Formula & Space group & System & Theory & Result \\
\hline
Al$_6$PtTh & P4/mmm & element: Al & PBEsol, harmonic & PBEsol frequency of the lowest zone-center optical mode (imaginary given as negative) 58 1/cm; PBEsol maximum zone-center phonon frequency without the nonanalytic term 459 1/cm; lowest phonon frequency at cell-doubling q-points (PBEsol, negative if imaginary) 18 1/cm; PBEsol frequency of the most unstable phonon mode (negative, or 0 if no mode is unstable) 0 1/cm; maximum lattice vibrational frequency at the PBEsol level 459 1/cm; centroid of the PBEsol phonon density of states 223 1/cm \\
Mo$_2$N & I4$_1$/amd & - & PBEsol, harmonic & PBEsol frequency of the lowest zone-center optical mode (imaginary given as negative) -56 1/cm; PBEsol maximum zone-center phonon frequency without the nonanalytic term 642 1/cm; lowest phonon frequency at cell-doubling q-points (PBEsol, negative if imaginary) -41 1/cm; PBEsol frequency of the most unstable phonon mode (negative, or 0 if no mode is unstable) -89 1/cm; maximum lattice vibrational frequency at the PBEsol level 652 1/cm \\
CaCu4As3 & P4/mmm & element: Ca & PBEsol, harmonic & PBEsol frequency of the lowest zone-center optical mode (imaginary given as negative) -33 1/cm; PBEsol maximum zone-center phonon frequency without the nonanalytic term 222 1/cm; lowest phonon frequency at cell-doubling q-points (PBEsol, negative if imaginary) -44 1/cm; PBEsol frequency of the most unstable phonon mode (negative, or 0 if no mode is unstable) -44 1/cm; maximum lattice vibrational frequency at the PBEsol level 243 1/cm \\
D03-ordered AlFe$_3$ & - & - & PBEsol, harmonic & PBEsol frequency of the lowest zone-center optical mode (imaginary given as negative) 216 1/cm; PBEsol maximum zone-center phonon frequency without the nonanalytic term 369 1/cm; lowest phonon frequency at cell-doubling q-points (PBEsol, negative if imaginary) 106 1/cm; PBEsol frequency of the most unstable phonon mode (negative, or 0 if no mode is unstable) 0 1/cm; maximum lattice vibrational frequency at the PBEsol level 385 1/cm; centroid of the PBEsol phonon density of states 240 1/cm \\
InSc$_2$Se & P6$_3$/mmc & - & PBEsol, harmonic & PBEsol frequency of the lowest zone-center optical mode (imaginary given as negative) 63 1/cm; PBEsol maximum zone-center phonon frequency without the nonanalytic term 277 1/cm; lowest phonon frequency at cell-doubling q-points (PBEsol, negative if imaginary) 24 1/cm; PBEsol frequency of the most unstable phonon mode (negative, or 0 if no mode is unstable) 0 1/cm; maximum lattice vibrational frequency at the PBEsol level 277 1/cm; centroid of the PBEsol phonon density of states 162 1/cm \\
Sn$_2$CaO$_5$ & Pbam & - & PBEsol, harmonic & PBEsol frequency of the lowest zone-center optical mode (imaginary given as negative) 55 1/cm; PBEsol maximum zone-center phonon frequency without the nonanalytic term 714 1/cm; lowest phonon frequency at cell-doubling q-points (PBEsol, negative if imaginary) -24 1/cm; PBEsol frequency of the most unstable phonon mode (negative, or 0 if no mode is unstable) -24 1/cm; maximum lattice vibrational frequency at the PBEsol level 716 1/cm \\
Pb$_3$Ca & Pm$\bar{3}$m & - & PBEsol, harmonic & PBEsol frequency of the lowest zone-center optical mode (imaginary given as negative) 37 1/cm; PBEsol maximum zone-center phonon frequency without the nonanalytic term 154 1/cm; lowest phonon frequency at cell-doubling q-points (PBEsol, negative if imaginary) 37 1/cm; PBEsol frequency of the most unstable phonon mode (negative, or 0 if no mode is unstable) 0 1/cm; maximum lattice vibrational frequency at the PBEsol level 156 1/cm; centroid of the PBEsol phonon density of states 79 1/cm \\